Crystal & Space group & System & Method & Remark & Result \\
\hline
lithium magnesium fluoride LiMgF2 & P4/mmm & P = 10 GPa & r²SCAN+D3(BJ) & - & volume per atom 11.1 Å³ per atom \\
Hf2Se3S & - & isolated sheet & PBE0@PBE & - & VBM depth below vacuum 6.38 eV \\
Ag2PbPI & P3m1 & - & HSE06@PBE & - & computed electronic band gap 1.28 eV \\
Mg4Sn3SiP8 & P3m1 & - & DFT-PBE & - & B0 53 GPa \\
WMo3S7Se & P3m1 & - & r²SCAN+rVV10 & doubtful: it includes the strain energy of another functional's geometry & formation energy per atom -0.99 eV/atom \\
CuPt-ordered In2PAs & R3m & -0.5% uniaxial strain along [0001] & DFT (r2SCAN) & - & volume per atom 27.0 Å³ per atom \\
cubic CaVO3 & - & P = 3 GPa & DFT-PBE & doubtful & net magnetization 0.07 μ_B/atom \\
rubidium potassium niobium oxide RbKNb2O6 & P4/mmm & - & DFT (r2SCAN) & - & formation energy per atom -2.72 eV/atom \\